First-principles data

Formula  Space group  System  Theory  Remark  Result  observed
PbSnTe2  P4/mmm  (110) surface, 6.4 Å film  HSE06  -  calculated Eg^dir 1.251 eV  -
Al2O3  Pbcn  (100) surface, 14.2 Å film  r2SCAN  -  calculated Eg^dir 4.765 eV  bulk Al2O3 (α (sapphire), R-3c): band gap = 8.8 eV
Ti₂Pt₃Se₁₀  P3̄m1, #164  neutral Pt-on-Ti antisite (Pt_Ti), 45-atom cell, chemical potentials of the pure elements  PET-MAD-S 1.6 (machine-learned potential)  doubtful: it includes the strain energy of another functional's geometry  E_f 3.24 eV  -
SnPtS₃Se  Ima2, #46  neutral Se-on-S antisite (Se_S) (next to 2 Pt and 1 Sn), 24-atom host supercell  PBEsol  -  calculated largest gap near EF 0.332 eV; calculated occupied-unoccupied gap 0.332 eV  -
HfZrS2Se2  Cm  sheet, 2 layers  r2SCAN  -  calculated bandgap energy 0.98 eV  -
rhombohedral antimony  -  neutral interstitial B atom (Bᵢ), 32-atom host supercell  PBE+D4  -  DOS within ~0.4 eV of EF 0.339 states/eV per atom  -
GeSb₂Se₄  R3m, #160  Ge-site Al (Al_Ge), sublattice concentration 1/4  r2SCAN  doubtful: it includes the strain energy of another functional's geometry  substitution energy E_sub -0.73 eV  -
PbHgTe₂  R3m, #160  isolated sheet, thickness of 2 layers  SCAN  doubtful  E_vac − E_VBM 5.26 eV  -
TiGeSi  F222, #22  (110) surface plane, 6.3 Å thick film  PBEsol  -  work function Φ 4.67 eV  -
NiPtGeSi  Pmn2₁, #31  (100) surface plane, 7.1 Å thick film  PBE  doubtful: it includes the strain energy of another functional's geometry  specific surface energy 1.42 J m-2  -
P (phosphorus)  -  substitutional Sb atom (Sb_P) in a sheet, dopant: Sb, 12.5%  HSE06@PBE  -  calculated largest gap near EF 2.373 eV; calculated occupied-unoccupied gap 2.373 eV  -
NbMoSSe3  P3m1  -  rev-vdW-DF2  -  DOS within ~0.4 eV of EF 0.428 states/eV per atom  -
ZnSO₄ (zinc sulfate)  I4̄, #82  (100) surface plane, 10.0 Å thick film  HSE06@PBE  -  calculated bandgap energy 6.16 eV  -
ZnGeN2  R3m  (11-20) surface, 6.4 Å film  PBE  -  CBM depth below vacuum 4.89 eV  -
AuCuSb  Pmm2, #25  (010) surface plane, 6.3 Å thick film  PET-OMat-S (machine-learned potential)  -  specific surface energy 0.63 J m-2  -
ordered Si₁.₅Ge₀.₅C  I4̄m2, #119  (100) surface plane, 8.1 Å thick film  PBEsol  -  specific surface energy 1.35 J m-2  -
zinc-blende TiC  F-43m  neutral Ti interstitial, 54-atom cell  HSEsol  doubtful: the moment doesn't fit the electron count, so bands are partly filled on this k-mesh  calculated largest gap near EF 0.314 eV; calculated occupied-unoccupied gap 0.000 eV; net magnetic moment of the simulation cell (spin only) 3.75 μB; largest local magnetic moment (spin contribution) 0.426 μB  -
MgSn2GeO4  Pm  sheet, 1 layer  r2SCAN+rVV10  doubtful  E_vac − E_VBM 4.82 eV  -
ZrPI  P3m1  sheet, 1 layer  r2SCAN+rVV10  doubtful  E_vac − E_VBM 6.84 eV  -
L10 iron platinum  -  (110) surface plane, 5.7 Å thick film  PET-OMat-S (machine-learned potential)  -  specific surface energy 2.21 J m-2  -
3R-silver indium oxide  -  (112̄0) surface plane, 4.9 Å thick film  PBEsol  -  E_vac − E_VBM 5.14 eV  -
wurtzite silicon carbide  -  Si-site Ga (Ga_Si), -0.75% (0001) epitaxial strain, dopant fraction 1/18  rSCAN  doubtful: it includes the strain energy of another functional's geometry  substitution energy E_sub 2.75 eV  -
ordered Sn₀.₂₅Si₀.₇₅C  P4̄3m, #215  -  PET-OMat-S (machine-learned potential)  -  VRH shear modulus G 149.5 GPa; Young's modulus (Voigt–Reuss–Hill average) 351.0 GPa; highest Γ-point phonon frequency of the simulation cell 786.6 cm^-1; excess enthalpy over a mechanical mixture of F4̄3m SiC and F4̄3m SnC 97.42 meV per atom; Poisson's ratio from the Hill-averaged bulk and shear moduli 0.174; Vickers hardness (empirical model) 22.57 GPa  -
Al₂AsBi  P3m1, #156  (112̄0) surface plane, 8.6 Å thick film  PBE  -  E_vac − E_VBM 4.70 eV  -